First-principles data

| Formula | Case | Functional | Remark | ¹⁷O quadrupolar coupling constant C_Q [MHz] |
|---|---|---|---|---|
| a-In–Ga–Zn–O with cation ratio In:Ga:Zn = 3:1:1 | O atom (bonded to 4 In; 3.61 Å from the defect) at an O vacancy (charge 0; the missing O was bonded to 2 In and 2 Zn; nearest metals In at 1.6 Å, In at 1.8 Å, Zn at 2.3 Å, Zn at 2.5 Å and Zn at 3.2 Å) | HSE06 on r2SCAN geometries | such values missed their lab check; a learned potential made the glass; includes a lasting rearrangement of the glass | -3.48 |